DFT results

gaseous MoH(NHSi(OSiH3)3)Cp2 / ωB97X-D3(BJ) / dipole moment 4.83 D
uncharged 180° domain wall in a CuInP2S6-type monolayer of CuGaP2S6, started between two rows of mobile ions, two walls per 2 cells / r2SCAN+rVV10 (remark: not checked against measurements; the wall may be at a saddle, and functionals differ widely) / domain wall formation energy (< 0 when stripe domains are lower in energy) -8.00 meV/Å / maximum polar displacement between domain walls normalized to the single-domain value 1.01
near-interface oxygen vacancy in a-La2O3/a-HfO2, d = 5.4 Å from interface 1 into a-HfO2, local coordination 3 × Hf / HISS (remark: one site in one model; a metastable level in HSE06; not converged with the cell's size; the same calculation in HSE06 missed its lab check) / (+1/0) charge transition level above the VBM of amorphous La2O3 4.09 eV
wurtzite AlN containing 8.33 at.% yttrium relative to total cations, (0001) film under +3% biaxial strain, one quasirandom Al44Y4N48 supercell, lowest of the unconstrained polarization-reversal paths found, 48 f.u. reversed / r2SCAN+rVV10 / transition-state volume per cation 22.75 Å^3 / c/a ratio at the transition state 1.515 / calculated VBM–CBM gap (at the transition state) 3.52 eV
F⁻/NH4⁺ attack on the Si–N bond of Si(OSiH3)3–NHSiH3 (SiON cluster model) in water, extra explicit H2O: 3, etchant: 1 mol/L, preassociated, mechanism: associative / r2SCAN-D4/SMD//B3LYP-D4 (remark: this method missed its lab check) / Gibbs free energy of the product complex relative to the separated reactants at 25 °C -2.9 kJ mol⁻¹
ordered Hf0.5Zr0.5O2 (Pc, No. 7), Zr-site La (La(Zr)), total magnetic moment 3 μB for q = +2 and 2 μB for q = +1 / HISS (remark: the same atoms are lower as another defect; the spin is unsure; the carrier changes its orbital on the way; the host also self-traps holes; such barriers missed their lab check, and real ones can be far lower) / Marcus-theory energy barrier to hole capture, initial charge +1 0.04 eV
amorphous InGaZnO_x (In/Ga/Zn molar ratio 3/1/1), In atom (bonded to 5 O and 1 H; to 6 O without the defect; 2.10 Å from the defect) at an O vacancy holding one H (charge -1; as H on metal; the missing O was bonded to 2 In and 2 Zn; nearest metals Zn at 1.8 Å, Zn at 1.9 Å, In at 2.1 Å, In at 2.6 Å and Zn at 3.7 Å) / r2SCAN (remark: not checked against measurements; a learned potential made the glass; it may ionize in a larger cell; metals trap two of the electrons, and in HSE06 such forms are almost never as stable as charge +1; without the cell's charged background, about 0.2 eV higher per unit of positive charge; with the core hole its sign may differ) / initial-state chemical shift of the In 1s binding energy from its mean in the defect-free film 0.61 eV / In 1s binding energy shift without final-state effects, relative to the same atom in the absence of the defect 0.45 eV
zircon (ZrSiO4), O-site N (N(O)), total magnetization (μB): 1 for q = +2, 0 for q = +1, metastable minimum for q = +1 / r2SCAN (remark: one charge is never the lowest (negative U); the same atoms are lower as another defect; this method missed its lab check) / (+2/+1) charge transition level above the VBM 0.67 eV / (+2/+1) charge transition level below the CBM 4.56 eV
tetragonal (P42/nmc) Hf0.5Zr0.5O2 with Sc on 3.12% of the cation sites and F on 1.56% of the anion sites, stress-free, one quasi-random Zr16Hf15ScO63F cell / PBEsol (remark: not checked against measurements) / mean optical dielectric constant 5.34
monoclinic HfO2(001) between Ti3AlC(001) electrodes, C atom (bonded to 6 Ti at 2.02 to 2.10 Å; 2.9 Å from the defect's centre; 2.0 Å into the electrode from the electrode's other outer plane) at interstitial H (4.1 Å into the electrode from the electrode's outer plane) in a stack / PBEsol ΔSCF on r2SCAN geometries (remark: atoms' shifts narrowly missed their lab check; one small model of the interface; the stack's own moments are left out) / Fermi-level-referenced C 1s binding energy (calibrated with one measured line) 282.40 eV / C 1s binding energy shift with respect to the average peak position within the electrode without the defect 0.05 eV / initial-state part of ΔE_B(C 1s) w.r.t. the mean E_B of interior electrode sites with the defect absent 0.05 eV / final-state contribution to the C 1s core-level shift relative to the mean line inside the electrode without the defect 0.00 eV
β-Si3N4 (0001) slab, Si-H coverage 6.0 nm⁻² and NH coverage 6.0 nm⁻², etch step (*N)2(*NH)SiH + HCl(g) → (*N)2SiHCl···*NH2 (HCl adding across the Si-N back bond (to *NH)), computational cell spanning 1.50 nm² in the surface plane / RPBE//r2SCAN+rVV10 (remark: not checked against measurements) / ΔE_ads prior to reaction (< 0 when bound) 0.05 eV
anatase TiO2 (I41/amd), Ar migration by the interstitial mechanism, path: the lowest for long-range travel, charge 0 / r2SCAN (remark: a rival form or path lies close; not checked against measurements) / ΔP_min, lowest principal value of the transition-state elastic dipole tensor less the orientational average of the ground-state one (P > 0 for expansion) -6.6 eV / second-largest eigenvalue of the migration dipole tensor P_sad − ⟨P_gs⟩, ground state averaged over its orientations, positive sign for dilation 8.7 eV / ΔP_max, largest principal elastic dipole of the transition state after subtracting the orientation-averaged ground-state dipole (positive for dilatation of the crystal) 17.2 eV